Simulation summary

[HSE06 on r²SCAN geometries] amorphous InGaZnO4 quenched at 3 K/ps, Ga atom (bonded to 4 O; 2.44 Å from the defect) at interstitial H (charge -1; as a hydroxyl; nearest metals Ga at 2.4 Å, Zn at 2.5 Å, Ga at 2.5 Å, Zn at 2.7 Å and Zn at 2.8 Å) (remark: such values missed their lab check; a learned potential made the glass; it may ionize in a larger cell; metals trap two of the electrons, and in HSE06 such forms are almost never as stable as charge +1; includes a lasting rearrangement of the glass): ⁷¹Ga C_Q = -22.8 MHz
[HSE06 on r²SCAN geometries] amorphous Ga2O3, Ga atom (bonded to 4 O; to 5 O without the defect; 3.68 Å from the defect) at interstitial H (charge -1; as a hydroxyl; nearest metals Ga at 2.0 Å, Ga at 2.5 Å, Ga at 2.5 Å, Ga at 3.1 Å and Ga at 3.7 Å) (remark: such values missed their lab check; a learned potential made the glass; metals trap two of the electrons, and in HSE06 such forms are almost never as stable as charge +1): ⁷¹Ga C_Q = 19.6 MHz